{"compound": "HgZnS2 (mercury zinc sulfide)", "space_group": "Pmn2_1", "method": "GGA-PBEsol", "formation energy from the elements [eV per atom]": -0.5}
{"compound": "Hf4ZnGaO2 (hafnium zinc gallium oxide)", "space_group": "P-6m2", "method": "GGA-PBEsol", "formation energy from the elements [eV per atom]": -1.3}
{"compound": "SrGeF6", "space_group": "Fm-3m", "method": "r²SCAN", "formation energy from the elements [eV per atom]": -3.3}
{"compound": "K2MgCdBi2 intermetallic", "space_group": "P-4m2", "method": "vdW-DF-C09", "formation energy from the elements [eV per atom]": -0.5}
{"compound": "MgTaIr2 intermetallic", "space_group": "I4/mmm", "method": "vdW-DF-cx", "formation energy from the elements [eV per atom]": -0.6}
{"compound": "NaHgSbO4", "space_group": "I-4", "method": "r²SCAN", "formation energy from the elements [eV per atom]": -1.1}
{"compound": "In3GaN2As2", "space_group": "Amm2", "method": "DFT-LDA", "formation energy from the elements [eV per atom]": 0.0}
{"compound": "V2GaC (vanadium gallium carbide)", "space_group": "R-3m", "method": "GGA-PBEsol", "formation energy from the elements [eV per atom]": -0.5}
{"compound": "Cu2GeS2Se", "space_group": "Imm2", "method": "r2SCAN+D3(BJ)-ATM", "formation energy from the elements [eV per atom]": -0.4}
{"compound": "CaPdGa2Pb", "space_group": "I4mm", "method": "RPA@r2SCAN", "remark": "doubtful: it includes the strain energy of another functional's geometry", "formation energy from the elements [eV per atom]": -0.5}
{"compound": "SrPt2Ag3 intermetallic", "space_group": "P6/mmm", "method": "DFT-LDA", "remark": "doubtful: it includes the strain energy of another functional's geometry", "formation energy from the elements [eV per atom]": -0.3}
{"compound": "Cd3PCl3", "space_group": "Pm", "method": "HSE", "formation energy from the elements [eV per atom]": -0.9}
{"compound": "NiAu2In4", "space_group": "R-3m", "method": "r²SCAN", "formation energy from the elements [eV per atom]": -0.2}
{"compound": "Pb5SnS6 (lead tin sulfide)", "space_group": "C2/m", "method": "GGA-PBEsol", "formation energy from the elements [eV per atom]": -0.5}
{"compound": "MgCdZn2Te4", "space_group": "R3m", "method": "r²SCAN", "formation energy from the elements [eV per atom]": -0.7}
{"compound": "Ru2O2IBr3", "space_group": "P1", "method": "HSE", "remark": "doubtful: it includes the strain energy of another functional's geometry", "formation energy from the elements [eV per atom]": -0.6}
{"compound": "Cs2AuI", "space_group": "Fm-3m", "method": "GGA-PBEsol", "formation energy from the elements [eV per atom]": -0.9}
{"compound": "CsKHgSe2 (cesium potassium mercury selenide)", "space_group": "I-4m2", "method": "PET-OMat-S+D3(BJ) (machine-learned potential)", "formation energy from the elements [eV per atom]": -0.7}
{"compound": "CsKLi2ZrSe4", "space_group": "P2", "method": "vdW-DF2", "formation energy from the elements [eV per atom]": -1.5}
{"compound": "TiPdPtGa intermetallic", "space_group": "F-43m", "method": "GGA-PBEsol", "formation energy from the elements [eV per atom]": -0.8}
{"compound": "Cu3Zn intermetallic", "space_group": "P-6m2", "method": "HSE", "formation energy from the elements [eV per atom]": 0.0, "experiment": "Cu3Zn (phase not stated): formation enthalpy = -30.1 kJ/mol (298 K)"}
{"compound": "CaPdAuGa2 intermetallic", "space_group": "I-4m2", "method": "optB88-vdW", "remark": "doubtful: it includes the strain energy of another functional's geometry", "formation energy from the elements [eV per atom]": -0.6}
{"compound": "Ta5Cr", "space_group": "P4/mmm", "method": "HSE", "formation energy from the elements [eV per atom]": 0.2}
{"compound": "Cd2SSe", "space_group": "P-4m2", "method": "HSE", "remark": "doubtful: it includes the strain energy of another functional's geometry", "formation energy from the elements [eV per atom]": -0.7}